Computed values

* AlInZn2O5 (P63/mmc, #194), ε_biax = +2% in the (0001) plane: HSE06@PBE calculated energy gap 3.25 eV